Calculated properties

Formula	System	Method	Remark	Log10 of the gas pressure in bar (25 °C)	Log10 of the gas pressure in bar (100 °C)	Log10 of the gas pressure in bar (400 °C)
one nitrogen atom introduced into the amorphous Ta₅₀C₂₅N₂₅ structure	average over simulation cells, lowest-energy site half occupied, in equilibrium with N₂ treated as an ideal gas	PBEsol on rescaled r2SCAN geometries	not checked against measurements; a most stable site has a host atom moved to another place, and a lower one may have been missed; a cell of the glass isn't fully settled; a learned potential made the glass	-60.9	-46.8	-21.9
one oxygen atom introduced into the amorphous Ti₃₈B₂₅N₃₇ structure	averaged over models, preferred site half filled, in equilibrium with ³O₂ as an ideal gas	r2SCAN	not checked against measurements; a cell of the glass isn't fully settled; a most stable site has a host atom moved to another place, and a lower one may have been missed; a site's energy may be too low, if the glass itself settled; a learned potential made the glass	-148.6	-116.9	-60.7